Computed values

Y_Si in beta-silicon nitride [P63/m, #176] (charge -2, spin 1/2, about Cs symmetry, nucleus: N with 2 Si at 1.62 to 1.65 Å and 1 Y at 2.11 Å, 2.11 Å from the atom with the most spin, mean of 2 alike) was studied in r2SCAN on HSE06 geometries (remark: this charge is never the stable one; the sign means little, as η is near 1), where its ¹⁴N quadrupole coupling constant e²qQ/h equals -1.59 MHz.